{"formula": "Ta2Mn3Si", "sg": "P63/mmc", "xc": "DFT-r2SCAN", "V_zz at the Ta nucleus [×10²¹ V/m²]": -2.29, "EFG asymmetry (Ta)": 0.00, "absolute value of the nuclear quadrupole coupling constant of tantalum [MHz]": 175, "highest NQR transition frequency for Ta [MHz]": 37.6, "V_zz at the Mn nucleus [×10²¹ V/m²]": -4.11, "EFG asymmetry (Mn)": 0.65}
{"formula": "Y4InGa", "sg": "P21/m", "xc": "DFT-r2SCAN", "electron occupation of the 4d subshell per yttrium atom": 2.0, "centroid of the occupied Y 4d PDOS (E_F = 0) [eV]": -1.36, "electron occupation of the 5s subshell per indium atom": 1.2, "centroid of the occupied In 5s PDOS (E_F = 0) [eV]": -5.57, "electron occupation of the 5p subshell per indium atom": 2.6, "centroid of the occupied In 5p PDOS (E_F = 0) [eV]": -1.51}